| compound | case | method | remark | activation barrier from reactants adsorbed at infinite separation [eV] |
|---|---|---|---|---|
| reaction CH2C(C)O* + O* → CHC(C)O* + OH* on the Mo(321) surface | - | optB88-vdW//rev-vdW-DF2 | the same calculation in rev-vdW-DF2 missed its lab check | 1.42 |
| surface reaction CH(ads) + O(ads) → OH(ads) + C(ads) on Cu(111) | - | optB88-vdW//rev-vdW-DF2 | the same calculation in rev-vdW-DF2 missed its lab check | 1.75 |
| reaction Ru(CH2CHCHCH2)(PhEt)* + O* → Ru(CH2CHCHCH)(PhEt)* + OH* on Ru(0001) | PhEt: ethylbenzene | rev-vdW-DF2 | this method missed its lab check | 1.56 |
| reaction Al(CH3CH(CH2)CH3)* + H* → Al* + CH3CH(CH3)CH3* on Al-terminated γ-TiAl(110) | - | r2SCAN+rVV10//rev-vdW-DF2 | the same calculation in rev-vdW-DF2 missed its lab check; the slab's lower magnetic state isn't used | 2.30 |
| reaction Rh(CH2CHCH2)* + O* → Rh(CH2CHCH)* + OH* on the Rh(211) surface | - | r2SCAN+rVV10//rev-vdW-DF2 | the same calculation in rev-vdW-DF2 missed its lab check; the slab's lower magnetic state isn't used | 1.33 |
| reaction CH3CH2OH* + F* → CH3CH2O* + HF* on the Ir(111) surface | - | r2SCAN+rVV10//rev-vdW-DF2 | the same calculation in rev-vdW-DF2 missed its lab check; a lower minimum lies just before the saddle; the top lies below the separated reactants or products | 0.24 |
| reaction Co(Me-amd)* + H* → Co* + HMe-amd* on Co(0001) | HMe-amd: N,N'-dimethylacetamidine, Me-amd: N,N'-dimethylacetamidinate | rev-vdW-DF2 | this method missed its lab check; the saddle is only one stage's, and another may be higher; DFT didn't follow the whole path | 1.62 |
| Langmuir–Hinshelwood step WCl5* + BH2* → WCl4* + BH2Cl* on W(110) | - | optB88-vdW//rev-vdW-DF2 | the same calculation in rev-vdW-DF2 missed its lab check; only an estimate, as no saddle converged | 0.07 |